Computed values

Formula; System; Method; Remark; Result
Ag in place of one Co atom in the top plane of the ferromagnetic Co(0001) surface; -; RPBE on rescaled rev-vdW-DF2 geometries; the same calculation in rev-vdW-DF2 missed its lab check on pure metals; "formation energy of substitutional Ag on the Co site, referenced to solid Ag and ferromagnetic solid Co 0.37 eV; E_seg (vs. equivalent site 4.0 Å deep, negative when this site is preferred) -1.22 eV"
Mg in place of one Pd atom 2.3 Å below the Pd(111) surface; -; rev-vdW-DF2; this method missed its lab check on pure metals; "Mg_Pd defect formation energy with chemical potentials from solid Mg and solid Pd -2.35 eV; E_seg (vs. equivalent site 4.5 Å deep, negative when this site is preferred) -0.18 eV"
one indium atom incorporated on the iridium sublattice of IrSi at 0.8 Å below the silicon-terminated (011) face; off-site relaxation of In, indices for a cell with b < a < c; BEEF-vdW on rescaled rev-vdW-DF2 geometries; the same calculation in rev-vdW-DF2 missed its lab check on pure metals; substitution energy of In for Ir (In referenced to gas-phase InH3 minus 3/2 H2, Ir to solid Ir) -1.42 eV
one silver atom incorporated on the cobalt sublattice of CoSi2 at 0.7 Å below the silicon-terminated (111) face; structural relaxation displaces silver from the site; RPBE on rescaled rev-vdW-DF2 geometries; "the same calculation in rev-vdW-DF2 missed its lab check on pure metals; the thin clean slab is slightly more stable with its upper planes slid"; "formation energy of substitutional Ag on the Co site, referenced to solid Ag and ferromagnetic solid Co 1.55 eV; E_seg (vs. equivalent site 3.8 Å deep, negative when this site is preferred) -1.31 eV"
substitutional N on one Al site 4.0 Å below the Al-terminated Al3Ta(110) surface; structural relaxation displaces nitrogen from the site; r2SCAN+rVV10 on rescaled rev-vdW-DF2 geometries; the same calculation in rev-vdW-DF2 missed its lab check on pure metals; substitution energy of N for Al (N referenced to gas-phase NH3 minus 3/2 H2, Al to solid Al) 2.10 eV
Ti in place of one Si atom 0.6 Å below the Si-terminated hexagonal MoSi2(10-11) surface; -; BEEF-vdW on rescaled rev-vdW-DF2 geometries; the same calculation in rev-vdW-DF2 missed its lab check on pure metals; "Ti_Si defect formation energy with chemical potentials from solid Ti and solid Si -0.01 eV; E_seg (vs. equivalent site 4.5 Å deep, negative when this site is preferred) -0.58 eV"
Mo(110) with one Mo atom 2.1 Å below the surface replaced by Sb; -; RPBE on rescaled rev-vdW-DF2 geometries; the same calculation in rev-vdW-DF2 missed its lab check on pure metals; "substitution energy of Sb for Mo (Sb referenced to gas-phase SbH3 minus 3/2 H2, Mo to solid Mo) 0.10 eV; E_seg (vs. equivalent site 4.4 Å deep, negative when this site is preferred) 0.26 eV"
Ni in place of one Ru atom 4.2 Å below the Ru(0001) surface; -; r2SCAN+rVV10 on rescaled rev-vdW-DF2 geometries; the same calculation in rev-vdW-DF2 missed its lab check on pure metals; energy change on replacing one Ru with Ni (solid Ru and ferromagnetic solid Ni reservoirs) 0.40 eV
W_Si in RhSi(011) (MnP type, Si termination, depth 4.2 Å); c > a > b cell setting; rev-vdW-DF2; "this method missed its lab check on pure metals; a whole plane shifted sideways, so it may depend on the slab's size"; W_Si defect formation energy with chemical potentials from solid W and solid Si 3.33 eV
N in place of one Al atom 4.7 Å below the Al(111) surface; N relaxes off the site; RPBE on rescaled rev-vdW-DF2 geometries; the same calculation in rev-vdW-DF2 missed its lab check on pure metals; substitution energy of N for Al (N referenced to gas-phase NH3 minus 3/2 H2, Al to solid Al) 1.43 eV
Rh(110) with one Rh atom 5.2 Å below the surface replaced by Sb; -; rev-vdW-DF2; this method missed its lab check on pure metals; substitution energy of Sb for Rh (Sb referenced to gas-phase SbH3 minus 3/2 H2, Rh to solid Rh) -1.76 eV
N in place of one Ir atom in the top plane of the Ir(111) surface; N relaxes off the site; rev-vdW-DF2; "this method missed its lab check on pure metals; metastable, as the impurity lies lower away from the site"; "substitution energy of N for Ir (N referenced to gas-phase NH3 minus 3/2 H2, Ir to solid Ir) 2.35 eV; E_seg (vs. equivalent site 4.4 Å deep, negative when this site is preferred) -2.16 eV"
substitutional P on one Si site 4.1 Å below the Si-terminated NbSi2(10-12) surface; -; rev-vdW-DF2; this method missed its lab check on pure metals; substitution energy of P for Si (P referenced to gas-phase PH3 minus 3/2 H2, Si to solid Si) -0.56 eV
one zinc atom incorporated on the molybdenum sublattice of Mo3Si at 1.5 Å below the silicon-terminated (110) face; structural relaxation displaces zinc from the site; r2SCAN+rVV10 on rescaled rev-vdW-DF2 geometries; the same calculation in rev-vdW-DF2 missed its lab check on pure metals; "Zn_Mo defect formation energy with chemical potentials from solid Zn and solid Mo 1.09 eV; E_seg (vs. equivalent site 4.1 Å deep, negative when this site is preferred) -0.63 eV"
W in place of one Ru atom 4.2 Å below the Al/Ru-terminated RuAl(110) surface; -; RPBE on rescaled rev-vdW-DF2 geometries; the same calculation in rev-vdW-DF2 missed its lab check on pure metals; W_Ru defect formation energy with chemical potentials from solid W and solid Ru 1.26 eV
substitutional N on one Al site 2.9 Å below the Al-terminated NiAl(100) surface; structural relaxation displaces nitrogen from the site; BEEF-vdW on rescaled rev-vdW-DF2 geometries; "the same calculation in rev-vdW-DF2 missed its lab check on pure metals; the clean slab may be magnetic; run without spin, though it may be magnetic; a host atom moved far off its site; metastable, as a structure with a displaced host atom lies lower"; substitution energy of N for Al (N referenced to gas-phase NH3 minus 3/2 H2, Al to solid Al) 3.27 eV
Pt in place of one Si atom 0.4 Å below the Si-terminated TaSi2(10-12) surface; -; RPBE on rescaled rev-vdW-DF2 geometries; the same calculation in rev-vdW-DF2 missed its lab check on pure metals; "Pt_Si defect formation energy with chemical potentials from solid Pt and solid Si 0.22 eV; E_seg (vs. equivalent site 4.2 Å deep, negative when this site is preferred) -0.64 eV"
B on Ta's site in amorphous Ta2N; mean over sites; r2SCAN; "not checked against measurements; a learned potential made the glass"; E_sub with μ_B and μ_Ta set to the bulk elements 1.22 eV
single Zr-for-Al substitution 4.4 Å under the mixed Al–Ir termination of IrAl(110); -; RPBE on rescaled rev-vdW-DF2 geometries; the same calculation in rev-vdW-DF2 missed its lab check on pure metals; Zr_Al defect formation energy with chemical potentials from solid Zr and solid Al 0.66 eV
N_Ti defect at a depth of 2.8 Å in Si/Ti-terminated C54-TiSi2(131); a < b < c setting, N relaxes off-site; r2SCAN+rVV10 on rescaled rev-vdW-DF2 geometries; the same calculation in rev-vdW-DF2 missed its lab check on pure metals; "substitution energy of N for Ti (N referenced to gas-phase NH3 minus 3/2 H2, Ti to solid Ti) 4.16 eV; E_seg (vs. equivalent site 4.6 Å deep, negative when this site is preferred) -0.38 eV"
Ga on Ta's site in amorphous Ta36Si14N50; mean over sites; r2SCAN; "not checked against measurements; a learned potential made the glass; only 1 site gave a value"; E_sub with μ_Ga and μ_Ta set to the bulk elements 1.28 eV
gallium substituting for a single silicon atom 3.1 Å beneath the nickel-terminated (100) surface of delta-Ni2Si; c > a > b cell setting; rev-vdW-DF2; "this method missed its lab check on pure metals; the clean slab may be magnetic"; substitution energy of Ga for Si (Ga referenced to gas-phase GaH3 minus 3/2 H2, Si to solid Si) -0.84 eV
Al3Sc(111) slab with one Ni atom substituted at the Sc site 2.6 Å below its Al/Sc-terminated surface; -; RPBE on rescaled rev-vdW-DF2 geometries; the same calculation in rev-vdW-DF2 missed its lab check on pure metals; "energy change on replacing one Sc with Ni (solid Sc and ferromagnetic solid Ni reservoirs) 1.34 eV; E_seg (vs. equivalent site 4.9 Å deep, negative when this site is preferred) -0.41 eV"
RhAl(110) slab with one B atom substituted at the Rh site 2.3 Å below its Al/Rh-terminated surface; structural relaxation displaces boron from the site; rev-vdW-DF2; this method missed its lab check on pure metals; "substitution energy of B for Rh (B referenced to gas-phase BH3 minus 3/2 H2, Rh to solid Rh) 2.26 eV; E_seg (vs. equivalent site 4.3 Å deep, negative when this site is preferred) -1.14 eV"
Ta-site Ir in amorphous Ru50Ta50; mean value over the sites sampled; RPBE on r2SCAN geometries; "not checked against measurements; a learned potential made the glass; only 2 sites gave a value"; E_sub with μ_Ir and μ_Ta set to the bulk elements -0.18 eV
Si-terminated tetragonal WSi2(112) with one W atom 3.1 Å below the surface replaced by Cl; structural relaxation displaces chlorine from the site; BEEF-vdW on rescaled rev-vdW-DF2 geometries; the same calculation in rev-vdW-DF2 missed its lab check on pure metals; "substitution energy of Cl for W (Cl referenced to gas-phase HCl minus ½ H2, W to solid W) 5.43 eV; E_seg (vs. equivalent site 5.1 Å deep, negative when this site is preferred) -1.03 eV"
single N-for-Ni substitution 3.3 Å under the mixed Ni–Si termination of NiSi(010); off-site relaxation of N, indices for a cell with b < a < c; RPBE on rescaled rev-vdW-DF2 geometries; the same calculation in rev-vdW-DF2 missed its lab check on pure metals; "ΔE for host + NH3(g) → host with N replacing one Ni + 3/2 H2(g) + Ni(s, ferromagnetic) 2.95 eV; E_seg (vs. equivalent site 5.0 Å deep, negative when this site is preferred) -0.28 eV"
single C-for-Co substitution 0.9 Å under the mixed Co–Si termination of CoSi(100); structural relaxation displaces carbon from the site; BEEF-vdW on rescaled rev-vdW-DF2 geometries; "the same calculation in rev-vdW-DF2 missed its lab check on pure metals; the clean slab may be magnetic"; ΔE_subst with CH4(g) → C + 2 H2(g) as the C source and ferromagnetic Co(s) as the Co sink 4.09 eV
substitutional P on one Si site 5.1 Å below the Si-terminated PtSi(011) surface; c > a > b cell setting; rev-vdW-DF2; this method missed its lab check on pure metals; substitution energy of P for Si (P referenced to gas-phase PH3 minus 3/2 H2, Si to solid Si) 0.65 eV
B in place of one Ti atom 2.2 Å below the TiN(100) surface; structural relaxation displaces boron from the site; r2SCAN+rVV10 on rescaled rev-vdW-DF2 geometries; "the same calculation in rev-vdW-DF2 missed its lab check on pure metals; run without spin, though it may be magnetic"; substitution energy of B for Ti (B referenced to gas-phase BH3 minus 3/2 H2, Ti to solid Ti) 3.43 eV
Ru_Ni in FM Ni(100) (site depth 5.2 Å); -; RPBE on rescaled rev-vdW-DF2 geometries; the same calculation in rev-vdW-DF2 missed its lab check on pure metals; formation energy of substitutional Ru on the Ni site, referenced to solid Ru and ferromagnetic solid Ni 0.43 eV
Cu(111) with one Cu atom 2.1 Å below the surface replaced by W; -; BEEF-vdW on rescaled rev-vdW-DF2 geometries; the same calculation in rev-vdW-DF2 missed its lab check on pure metals; "W_Cu defect formation energy with chemical potentials from solid W and solid Cu 2.36 eV; E_seg (vs. equivalent site 4.1 Å deep, negative when this site is preferred) 0.12 eV"